Simulation summary

Ta₂NbCN₂ (No. 156) / GGA-PBEsol / formation energy -1.0 eV/atom
HfTaC₂ (No. 187) / r²SCAN / formation energy -0.8 eV/atom
delafossite copper(I) aluminate (No. 166) / GGA-PBEsol / formation energy -2.2 eV/atom
TaRuNiAl (P4mm) / AM05 / formation energy -0.4 eV/atom
RbSe₂ (No. 139) / revPBE (remark: doubtful: it includes the strain energy of another functional's geometry) / formation energy -0.4 eV/atom
SrCAs₂ (No. 166) / r²SCAN / formation energy 0.0 eV/atom
copper aluminum telluride (CuAlTe₂) (No. 122) / PET-OMAD-S (machine-learned potential) / formation energy -0.3 eV/atom
CsCl-type MgPd (No. 221) / optB88-vdW / formation energy -0.7 eV/atom
vacancy-ordered double perovskite cesium hexachlorotellurate (No. 225) / GGA-PBE / formation energy -1.4 eV/atom
IrAgNiAl₃ (No. 99) / GGA-PBE / formation energy -0.5 eV/atom
TiGa₂ (No. 191) / GGA-PBEsol / formation energy -0.3 eV/atom
Ti₄Al₂CN (No. 164) / PET-MAD-S 1.6 (machine-learned potential) / formation energy -1.1 eV/atom
AuCuSn₂ (No. 164) / revPBE / formation energy 0.0 eV/atom
MgGeN2 (P3m1) / r2SCAN+D3(BJ) / formation energy -0.6 eV/atom
MgCu2 (Fd-3m) / GGA-PBEsol / formation energy -0.1 eV/atom [observed: formation enthalpy = -33.55 kJ/mol (298 K)]
B₄P₃N (No. 8) / GGA-PBEsol / formation energy -0.3 eV/atom